Simulation summary

r²SCAN+rVV10 predicts that Sc3SbTe2 [C2/c] has an electrons per atom (filled shells, Sc 3d) of 1.9, a band centre from the Fermi level (filled shells, Sc 3d) of -2.83 eV, an electrons per atom (filled shells, Sb 5s) of 1.6, a band centre from the Fermi level (filled shells, Sb 5s) of -10.24 eV, an electrons per atom (filled shells, Sb 5p) of 4.1 and a band centre from the Fermi level (filled shells, Sb 5p) of -3.26 eV.
r2SCAN gives SnCdK2 [Cmcm, no. 63] a nearest neighbours (Cd–Sn) of 2.78 Å and a nearest neighbours (K–Sn) of 3.73 Å.
HSE06 gives C14H12Fe2N2O6 [P21/c] a calculated band gap of 3.53 eV.
r2SCAN predicts that CaSnS2O8 [P-3m1, no. 164] has an electrons per atom (filled shells, O 2p) of 4.9 and a band centre from the valence band top (filled shells, O 2p) of -3.45 eV.
r2SCAN predicts that Sn3Pt2Ca2 [C2/m, no. 12] has a colour CIELAB (L*) of 79, a colour CIELAB (a*) of 1, a colour CIELAB (b*) of 2 and a colour CIELAB (C*) of 2.
r2SCAN predicts that Cu3Pt3Mn2 [Pmmm, no. 47] has an elastic constant (C44) of 104 GPa, an elastic constant (C55) of 93.7 GPa and an elastic constant (C66) of 101 GPa.
r²SCAN+rVV10 gives C12H12Cl4N2Pt [P-1, no. 2] a hole mass (along a) of 7.6 m_e.
r²SCAN+rVV10 gives CuNaK4O2S [P4/mmm, no. 123] a quadrupole coupling size (S) of 2.19 MHz and a highest NQR line (S) of 1.10 MHz.
r2SCAN predicts that ZnSn3P4O14 [P21/c, no. 14] has an electron mass (along a) of 1.5 m_e, an electron mass (along b) of 1.9 m_e and an electron mass (normal to the ab plane) of 35 m_e.
r²SCAN+rVV10 predicts that PdTl4P2S8 [P-1, no. 2] has a mean Bader charge (Tl) of 0.64 e, a mean Bader charge (Pd) of 0.34 e, a mean Bader charge (P) of 1.59 e and a mean Bader charge (S) of -0.76 e.
r2SCAN predicts that Ta3ScCa4N8 [R-3m, no. 166] has a volume of 12.2 Å³ per atom.
r²SCAN+rVV10 gives CuLaBaTe3 [Cmcm, no. 63] an electrons per atom (filled shells, Ba 5p) of 6.0, a band centre from the valence band top (filled shells, Ba 5p) of -13.41 eV, an electrons per atom (filled shells, La 5d) of 2.0, an electrons per atom (filled shells, La 4f) of 0.2, a band centre from the valence band top (filled shells, La 4f) of -1.22 eV and an electrons per atom (filled shells, Cu 3d) of 9.8.
r2SCAN predicts that WGaNaO5 [C2/c, no. 15] has a distance to the next valence band of 0.09 eV.
HSE06 predicts that NaMnIn2Cl5 [Cmc21] has a sizes of the largest moments within atomic spheres (Mn) of 4.39 μB.
r²SCAN+U+rVV10 gives VCd2Cl6 [R-3, no. 148] an electron density of states mass of 0.47 m_e, an effective density of conduction states at 300 K of 8.1e+18 per cm³, a distance to the next conduction band of its spin of 0.62 eV, a hole mass of 11 m_e, a hole density of states mass of 9.4 m_e and an effective density of valence states at 300 K of 7.2e+20 per cm³.
r2SCAN gives AlCuCoZr [F-43m, no. 216] a largest spin moment within a sphere of 1.46 μB.
r²SCAN+rVV10 predicts that NaBiSnCl6 [P-31c] has a mean Bader charge (Na) of 0.88 e, a mean Bader charge (Bi) of 1.76 e, a mean Bader charge (Sn) of 1.40 e and a mean Bader charge (Cl) of -0.67 e.
r2SCAN gives Ac3PdO6 [P-1] a volume of 16.8 Å³ per atom.
r2SCAN gives MgTiFe4 [F-43m] a magnetisation of 1.07 T and a spin polarisation at Fermi level of -76 %.
HSE06 gives CaNb3O8 [Cm] a hole mass in the heaviest direction of 29 m_e, a hole density of states mass of 5.5 m_e and an effective density of valence states at 300 K of 3.2e+20 per cm³.
r2SCAN predicts that SrCaLa2Co [P4/mmm] (remark: metallic, and in good metals electrons carry most of the heat) has a bulk over shear modulus of 1.80, a longitudinal sound speed of 3.49 km/s, a transverse sound speed of 1.97 km/s, a mean sound speed of 2.19 km/s, a Debye temperature of 198 K and a minimum lattice thermal conductivity of 0.38 W/(m K).
r2SCAN predicts that Ni2B [Fm-3m] has a states at the Fermi level per eV per atom of its element (Ni 3d) of 0.46 and a states at the Fermi level per eV per atom of its element (B 2p) of 0.15.
r²SCAN+rVV10 gives ZnAcRbTe3 [P21/m, no. 11] a quadrupole coupling size (Zn) of 7.44 MHz, a highest NQR line (Zn) of 2.23 MHz, a field gradient Vzz (Ac) of 9.62 ×10²¹ V/m² and a field gradient's asymmetry (Ac) of 0.24.
r2SCAN predicts that Na2ZnS2 [P21/c] has a mean electron mass of 0.28 electron masses.